Simulation summary

[r2SCAN+rVV10] trigonal Li2PaBr6 (P-31m): bulk modulus = 27 GPa
[PBEsol] HfZrGe2O8 (I-4): bulk modulus = 227 GPa
[r²SCAN] Cu4WO5 (I4): bulk modulus = 151 GPa
[r²SCAN] tetragonal Ba4Ag2SiSe (P4/mmm): bulk modulus = 32 GPa
[r2SCAN+rVV10] monoclinic CsBeAlTe3 (C2/c): bulk modulus = 29 GPa
[r²SCAN] rhombohedral Ti3VC4 (R-3m): bulk modulus = 278 GPa
[r2SCAN+rVV10] tetragonal Cs2CdInOF5 (I4mm): bulk modulus = 73 GPa
[r²SCAN] hexagonal Dy3(SeO3)4F (P6_3mc): bulk modulus = 57 GPa
[r2SCAN+rVV10] triclinic In27Bi25O (P1): bulk modulus = 34 GPa
[r2SCAN+rVV10] triclinic MgZn3Ga2Sb2N8 (P1): bulk modulus = 162 GPa
[r²SCAN] Ti2W11Al5 (P2/m): bulk modulus = 203 GPa
[r²SCAN] tetragonal Ni2Ir3Ga3 (P4/mmm): bulk modulus = 229 GPa
[r²SCAN] omega-FeCu2Al7: bulk modulus = 123 GPa
[r2SCAN+rVV10] Zr6Te5 (Amm2): bulk modulus = 65 GPa
[r²SCAN] Hf3TaC4 (Pm-3m): bulk modulus = 270 GPa
[r2SCAN+U] CaMn3O4 (Pm-3m): bulk modulus = 147 GPa